When the band of the bend of OH bonded to Hf (2 modes per cell) at the reacting site before the step Hf-O-H* + Ti(OMe)4 → Hf-O-Ti(OMe)3* + MeOH (earlier: HfCl4 binds at O-H and loses Cl as HCl, then H2O replaces the grafted group's Cl with OH, releasing HCl (three times)) on α-cristobalite SiO₂(101) surface with 4.9 single silanol groups per nm² (cell area 1.6 nm²) is calculated with PBEsol (remark: not checked against measurements; less sure, as it couples to atoms that were held), the IR intensity per cell with the field normal to the surface is 3.7 km/mol.